Calculations on K3AlF6 [Fm-3m] with hybrid DFT (HSE06) yield a calculated E_gap of 8.55 eV.
With DFT (r2SCAN), we obtain for LiNiSi [P4/nmm] a calculated E_gap of 0.00 eV.
With DFT (r2SCAN), we obtain for Na3Ni2O5 [C2/m] a calculated E_gap of 0.00 eV.
With hybrid DFT (HSE06), we obtain for CdNb2O6 (cadmium metaniobate) [C2/m] a calculated E_gap of 4.82 eV.